monoclinic Cu2CdGeSe3S in Cm, No. 8, (010) surface plane by DFT (r2SCAN) => surface energy 0.49 J/m2
monoclinic Hg-In-Bi compound Hg2InBi5 in Cm, No. 8, (11-1) surface plane by r2SCAN+rVV10 => surface energy 0.46 J/m2
Ta6Ga5 in P63/mmc, (10-10) surface by DFT (r2SCAN) => surface energy 2.28 J/m2
monoclinic Tb-Ir-In compound Tb2Ir2In in C2/c, No. 15, (11-1) surface plane by DFT (r2SCAN) => surface energy 1.26 J/m2
hexagonal Zr-Co compound Zr2Co17 in P63/mmc, No. 194, (0001) surface plane by DFT (r2SCAN) => surface energy 2.36 J/m2
tetragonal copper aluminum sulfide Cu3AlS4 in I-42m, No. 121, (114) surface plane by DFT (r2SCAN) => surface energy 0.69 J/m2
triclinic Mn-Fe compound Mn3Fe in P1, No. 1, (10-1) surface plane by DFT (r2SCAN) => surface energy 1.80 J/m2
orthorhombic titanium zinc nitride Ti2ZnN in Cmcm, No. 63, (150) surface plane by DFT (r2SCAN) => surface energy 1.78 J/m2
monoclinic Pb3Bi(PO4)3 in Cc, No. 9, (001) surface plane by DFT (r2SCAN) => surface energy 0.64 J/m2
NbNi4 in I4/m, (110) surface, no spin by DFT (r2SCAN) => surface energy 2.68 J/m2
cubic Nb3Sb2Te5 in I-43m, No. 217, (211) surface plane by r2SCAN+rVV10 (remark: may be polar) => surface energy 1.10 J/m2
tetragonal Ta-Os compound Ta3Os2 in I4/mmm, No. 139, (105) surface plane by DFT (r2SCAN) => surface energy 2.33 J/m2
orthorhombic MgAl2GeN4 in Pmn21, No. 31, (210) surface plane by r2SCAN+rVV10 => surface energy 2.34 J/m2
hexagonal scandium indium sulfide Sc2InS in P63/mmc, No. 194, (10-11) surface plane by r2SCAN+rVV10 => surface energy 1.20 J/m2
AgAsO2 in Pbca, (001) surface by DFT (r2SCAN) => surface energy 0.03 J/m2
orthorhombic scandium nickel phosphide Sc2Ni3P4 in Cmce, No. 64, (001) surface plane, treated as non-magnetic by DFT (r2SCAN) => surface energy 0.93 J/m2
orthorhombic palladium bismuth antimonide Pd6BiSb in Pmma, No. 51, (221) surface plane by DFT (r2SCAN) => surface energy 1.05 J/m2
orthorhombic tin tungsten oxide SnWO4 in Pnna, No. 52, (010) surface plane by DFT (r2SCAN) (remark: may be polar) => surface energy 1.81 J/m2
monoclinic Cu2Ga2Te3Se in C2, No. 5, (101) surface plane by DFT (r2SCAN) => surface energy 0.40 J/m2
HfZrCuSi4 in Cmcm, (151) surface by DFT (r2SCAN) => surface energy 1.85 J/m2
Ca2CdAs2 in Cmc21, (130) surface by DFT (r2SCAN) => surface energy 0.71 J/m2
orthorhombic nickel aluminum oxide NiAl2O4 in Imma, No. 74, (001) surface plane by DFT (r2SCAN) => surface energy 1.75 J/m2
tetragonal Bi2O2Te in I4/mmm, No. 139, (001) surface plane by r2SCAN+rVV10 => surface energy 0.65 J/m2
triclinic Cu-Ag compound Cu17Ag23 in P1, No. 1, (011) surface plane by RPBE => surface energy 0.69 J/m2
K4SnSe4 in Pnma, (011) surface by r2SCAN+rVV10 => surface energy 0.26 J/m2
cubic nickel gallium boride Ni20Ga3B6 in Fm-3m, No. 225, (110) surface plane, treated as non-magnetic by RPBE => surface energy 1.93 J/m2
Dy3Ni2B2N3 in I4/mmm, (112) surface, no spin by DFT (r2SCAN) => surface energy 1.50 J/m2
Mg3ZnO4 in Cm, (010) surface by DFT (r2SCAN) => surface energy 1.45 J/m2
tetragonal magnesium cadmium selenide MgCd4Se5 in I-4, No. 82, (132) surface plane by r2SCAN+rVV10 => surface energy 0.51 J/m2
MnP-type MoAs, (011) surface plane by DFT (r2SCAN) => surface energy 1.38 J/m2
hexagonal scandium aluminum nitride Sc3AlN2 in P63/mmc, No. 194, (20-21) surface plane by DFT (r2SCAN) => surface energy 1.50 J/m2
Ba6BiP3 in P21/m, (001) surface by DFT (r2SCAN) (remark: may be polar) => surface energy 0.52 J/m2